First-principles data

Crystal  Space group  System  Method  Remark  Magnetization M [μ_B/atom]
VSnTaS6  Cm, monoclinic  -  r2SCAN+D3(BJ)  -  0.2
PrSCl  P4/nmm, tetragonal  +1.2% shear strain between [110] and [001]  TASK  -  0.7
YZrCo2  P4/mmm, tetragonal  -  HSE06  doubtful  0.3
FePd3Ag  Cmcm, orthorhombic  -  HSE06  -  0.9
MnRu5Al4  P4/mmm  -  LDA  -  0.2
MnRuBi3  Cmmm, orthorhombic  -  PBEsol  -  0.8
MoCo3  I4/mmm, tetragonal  on the lattice of MoPt3  PBEsol  -  0.7
Eu2STe  P4/mmm, tetragonal  +1% uniaxial strain along [100]  r2SCAN  -  3.5
VS2 (vanadium(IV) sulfide)  Pa-3, cubic  -  HSE06+D3(BJ)  -  1.0
MnSi2 (manganese disilicide)  Fm-3m, cubic  -  AM05+SOC  -  0.5
CrRh3  Pm-3m, cubic  +3.6% uniaxial strain along [111], other dimensions held  r2SCAN  -  0.4
NbCo6Cu5  Cmmm, orthorhombic  -  r2SCAN  doubtful: it relaxed to a cell whose proportions differ from the given one's by over 8%  0.8
Co5Pt2Ni  R3m  -  WC  -  1.2
Ti3Cu4  I4/mmm, tetragonal  -  LDA  -  0.0
ZrCrSb  Pnma  +1.6% uniaxial strain along [010]  PBEsol  -  0.0
Ti2VTe4  P-1  +2.4% biaxial strain in the (001) plane  r2SCAN  -  0.3